Formula & Case & Functional & Remark & Result \\
\hline
second transition state in the aqueous cleavage of the Si-O bond of Si(CH3)3-OSi(OH)3 (a cluster model of a silylated oxide or low-k film) by HF2⁻ & 3 further explicit waters, etchant at 1 mol/L, associative path; at this point: Si-O breaks and H transfer & B3LYP-D4/C-PCM & - & Si–O(leaving group) distance 2.103 angstrom; imag. freq. (abs. value) 105 cm^-1 \\
intermediate in the aqueous cleavage of the Si-O bond of Si(OSiH3)2(CH3)-OSiH3 (a cluster model of a low-k organosilicate) by F⁻ with NH4⁺ & 3 further explicit waters, etchant at 1 mol/L, its parts already together, associative path; at this point: adduct & B3LYP-D4/C-PCM & - & Si–O(leaving group) distance 1.690 angstrom; Si-F bond length (entering group) 1.852 angstrom; angle subtended at the central atom by the added group and the leaving group 87 degrees \\
the intermediate in the aqueous cleavage of the Si-O bond of Si(OH)3-OSi(OH)3 (a cluster model of SiO2) by F⁻ & 4 further explicit waters, etchant at 1 mol/L, associative path; at this point: adduct & B3LYP-D4/C-PCM & - & Si–O(leaving group) distance 1.715 angstrom; Si-F bond length (entering group) 1.760 angstrom; angle subtended at the central atom by the added group and the leaving group 179 degrees \\
TS3 for Si–O bond cleavage in Si(OSiH$_{3}$)$_{3}$-OSiH$_{3}$ (SiO$_{2}$ cluster model) by aqueous HF$_{2}$⁻ & 3 further explicit waters, etchant at 1 mol/L, associative path; at this point: Si-O breaks & B3LYP-D4/C-PCM & - & Si–O(leaving group) distance 2.214 angstrom; imag. freq. (abs. value) 107 cm^-1 \\
second transition state in the aqueous cleavage of the Si-O bond of Si(OSiH3)F2-OSiH3 (a cluster model of SiO2) by HO2⁻ (keeping its O-O bond) & 3 further explicit waters, etchant at 1 mol/L, associative path; at this point: Si-O forms & B3LYP-D4/C-PCM & - & Si–O(leaving group) distance 1.715 angstrom; imag. freq. (abs. value) 50 cm^-1; length of the forming Si–O bond 2.734 angstrom; entering group–reaction centre–leaving group angle 82 degrees \\
the fourth transition state in the aqueous cleavage of the Si-O bond of SiF3-OSiH3 (a cluster model of SiO2) by HF & 3 further explicit waters, etchant at 1 mol/L, associative path; at this point: Si-O breaks and H transfer & B3LYP-D4/C-PCM & - & Si–O(leaving group) distance 3.042 angstrom; imag. freq. (abs. value) 70 cm^-1 \\
1st TS for Si-O cleavage with OH⁻(aq) as the etching species and the SiF$_{3}$-OSi(OH)$_{2}$F cluster standing in for SiO$_{2}$ & 3 further explicit waters, etchant at 1 mol/L, associative path; at this point: Si-O forms & B3LYP-D4/C-PCM & the vibrations don't confirm a saddle & Si–O(leaving group) distance 1.578 angstrom; imag. freq. (abs. value) 23 cm^-1; length of the forming Si–O bond 2.743 angstrom; entering group–reaction centre–leaving group angle 82 degrees \\
the fifth transition state in the aqueous cleavage of the Si-O bond of Si(NH2)2(OH)-OSiH3 (a cluster model of silicon oxynitride) by HF with H3O⁺ & 3 further explicit waters, etchant at 1 mol/L, its parts already together, associative path; at this point: H transfer & B3LYP-D4/C-PCM & - & Si–O(leaving group) distance 1.834 angstrom; imag. freq. (abs. value) 510 cm^-1 \\
Si(OSiH$_{3}$)$_{2}$(SiH$_{3}$)-OSiH$_{3}$ in water & initial state, bond at the dash not yet attacked & B3LYP-D4/C-PCM & - & Si–O(leaving group) distance 1.635 angstrom \\
third transition state in the aqueous cleavage of the Si-O bond of Si(OH)2-O in the ring Si(OH)2O(SiH2O) (a cluster model of strained SiO2) by acid hydrolysis with H3O⁺ & 3 further explicit waters, etchant at 1 mol/L, associative path; at this point: Si-O breaks and 3 H transfers & B3LYP-D4/C-PCM & - & Si–O(leaving group) distance 1.814 angstrom; imag. freq. (abs. value) 409 cm^-1 \\
fourth transition state in the aqueous cleavage of the Si-O bond of Si(OH)3-OSn(OH)3 (a cluster model of a silicate of Sn) by water (helped by H3PO4) & 3 further explicit waters, etchant at 1 mol/L, associative path; at this point: Si-O breaks & B3LYP-D4/C-PCM & - & Si–O(leaving group) distance 2.230 angstrom; imag. freq. (abs. value) 131 cm^-1 \\
the third transition state in the aqueous cleavage of the Si-O bond of Si(OSiH3)2F-OSiH3 (a cluster model of SiO2) by two HF & 3 further explicit waters, etchant at 1 mol/L, its parts already together, associative path; at this point: Si-O breaks & B3LYP-D4/C-PCM & - & Si–O(leaving group) distance 2.181 angstrom; imag. freq. (abs. value) 101 cm^-1 \\